crystal & space group & case & theory & remark & result \\
\hline
Y$_5$Ge$_3$ & Fmmm, no. 69 & point defect C$_\text{i}$ (q = 0), 32-atom cell, Y-rich & r²SCAN+SOC & doubtful: it includes the strain energy of another functional's geometry & formation energy 0.29 eV \\
VW & P4/nmm & (001) surface, 12.2 Å film & DFT-HSE06 & doubtful: it includes the strain energy of another functional's geometry & surface energy 4.13 J/m² \\
In$_2$Al$_3$P$_5$ & I-4m2, no. 119 & point defect In$_\text{Al}$ (q = 0) (site 2 of 2), 30-atom cell, from the pure elements & DFT-HSE06 & doubtful: it includes the strain energy of another functional's geometry & formation energy 0.76 eV \\
CuGa$_2$PSe$_2$ & I-4m2, no. 119 & - & DFT-r2SCAN & - & elastic constant C44 49.34 GPa; Poisson's ratio (Hill average) 0.283; longitudinal speed of sound in a polycrystal 4.983 km/s; transverse speed of sound in a polycrystal 2.740 km/s; elastic Debye temperature 328.2 K \\
Ti6CuZn & P4/mmm & neutral Cu-on-Zn antisite, 32-atom cell & HISS & - & density of states within about 0.4 eV of the Fermi level 0.871 states/eV per atom \\
Fe$_3$RhCo$_2$ & P4/mmm, no. 123 & - & DFT-PBEsol & - & lowest optical phonon at the zone centre (negative if imaginary) 128.0 cm⁻¹ \\
(010)-oriented Y$_4$SnTe$_4$ surface & C2/m, no. 12 & 8.6 Å film & PET-MAD-S 1.6 (machine-learned potential) & - & surface energy 0.79 J/m² \\
Zr$_2$ZnN & P6$_3$/mmc, no. 194 & - & DFT-HSE06 & - & density of states within about 0.4 eV of the Fermi level 0.346 states/eV per atom \\
Fr3OI & P63/mmc & (10-10) surface, 14.1 Å film & DFT-HSE06 & - & calculated smallest direct gap 2.360 eV \\
(11-20)-oriented Ti$_2$CoNi$_2$Si$_4$ surface & P3m1, no. 156 & 3.8 Å film & BEEF-vdW & doubtful: it includes the strain energy of another functional's geometry & surface energy 1.94 J/m² \\
CoPt$_4$Ni$_4$ & I4/mmm, no. 139 & - & DFT-HSE06 & - & magnetic moment 0.81 μB per atom \\
(110)-oriented YTi$_2$Co$_3$ surface & P4/mmm, no. 123 & 6.3 Å film & BEEF-vdW & doubtful: it includes the strain energy of another functional's geometry & surface energy 1.57 J/m² \\
(110)-oriented TaAu$_5$ surface & C2/m, no. 12 & 11.1 Å film & SCAN+rVV10 & - & work function 5.20 eV \\
Cs$_2$KRhF$_6$ & Fm-3m, no. 225 & point defect Cs$_\text{K}$ (q = 0), 40-atom cell, from the pure elements & DFT-r2SCAN & - & formation energy 1.11 eV \\
(100)-oriented YNbSi surface & P4/nmm, no. 129 & 9.9 Å film & DFT-PBEsol & - & density of states within about 0.2 eV of the Fermi level 1.106 states/eV per atom \\
In$_2$Ga$_3$AlAs$_6$ & Pmm2, no. 25 & point defect In$_\text{Al}$ (q = 0), 48-atom cell, from the pure elements & PET-MAD-S 1.6 (machine-learned potential) & - & formation energy 0.55 eV \\
HfZrTi$_2$S$_8$ & P2/m, no. 10 & - & r²SCAN+D3(BJ) & - & density 4.152 g/cm³; mean distance to the nearest neighbour 2.455 Å; lattice constant a 6.115 Å; lattice constant b 3.531 Å; lattice constant c 11.52 Å; β of the conventional cell 90.08 ° \\
Cr2Fe & Fmmm & - & SCAN+rVV10 & - & calculated band gap 0.00 eV \\
ScPd$_5$In$_4$ & P4/mmm, no. 123 & point defect Vac$_\text{Pd}$ (q = 0) (site 1 of 3), 40-atom cell, from the pure elements & MACE-MPA-0 (machine-learned potential) & - & formation energy 0.86 eV \\
wurtzite MgSe & - & point defect Ga$_\text{Mg}$, 1 in 24 & PBEsol+D3(BJ) & doubtful: the moment doesn't fit the electron count, so bands are partly filled on this k-mesh & net spin moment of the cell 0.747 μB; largest spin moment on one atom 0.196 μB \\
(101)-oriented Nb$_8$Ru surface & I4/mmm, no. 139 & 9.2 Å film & r²SCAN+SOC & - & work function 3.66 eV \\
Cu$_4$Zn$_3$Al$_2$ & P-3m1, no. 164 & - & DFT-r2SCAN & - & calculated band gap 0.00 eV \\
(100)-oriented MoIr$_5$ surface & C2/m, no. 12 & 12.2 Å film & DFT-HSE06 & - & work function 4.68 eV \\
(11-20)-oriented Ca$_5$ZnPb$_3$ surface & P6$_3$/mcm, no. 193 & 9.4 Å film & DFT-PBEsol & - & surface energy 0.84 J/m² \\
(10-10)-oriented MgPd$_3$Au$_3$ surface & P6$_3$/m, no. 176 & 12.8 Å film & DFT-r2SCAN & - & surface energy 1.29 J/m² \\
YWO4 & C2/c & - & DFT-PBEsol & - & lowest optical phonon at the zone centre (negative if imaginary) -33.04 cm⁻¹ \\
HfIrCoIn & Imm2, no. 44 & - & SevenNet-0 (machine-learned potential) & - & bulk modulus 173 GPa \\
TaMoSi & P-62m, no. 189 & point defect As$_\text{Si}$ (6-fold site), 1 in 9 & DFT-PBEsol & - & density of states within about 0.4 eV of the Fermi level 0.334 states/eV per atom \\
A15 V$_3$Co & - & point defect Ru$_\text{V}$, 1 in 24 & DFT-PBEsol & - & substitution energy -0.01 eV \\
(101)-oriented Nb$_4$ZnSi surface & P4/mcc, no. 124 & 7.8 Å film & DFT-r2SCAN & - & surface energy 2.43 J/m² \\
CaV$_2$O$_5$ & Pmmn, no. 59 & point defect Ta$_\text{V}$, 1 in 8 & DFT-r2SCAN & - & substitution energy -0.12 eV \\
(101)-oriented NiAuSn$_4$ surface & P4/mmm, no. 123 & 3.7 Å film & BEEF-vdW & - & work function 4.40 eV \\